When GdAg2 in I4/mmm is calculated with BEEF-vdW, with its ensemble's spread, the formation enthalpy is -0.3 eV/atom. When CaNb2O6 in Pbcn is calculated with HSE06 hybrid DFT, the clamped-ion dielectric permittivity ε(∞) is 4.07. We ran DFT (PBE) on LaPd2As2 in I4/mmm and found that its V/N is 20 Å^3/atom. When orthorhombic NaBF₄ is calculated with r2SCAN+D3, the theoretical bandgap is 9.2 eV.